[r2SCAN] In_i near the a-HfO2/a-InGaZn4O7 interface, 1.6 Å into the amorphous InGaZn4O7 from interface 1, bonded to 5 O at charge +3 (remark: one site in one model; shallow levels aren't counted; includes a wider rearrangement of the stack): stable charge across the gap of amorphous InGaZn4O7 = 3 e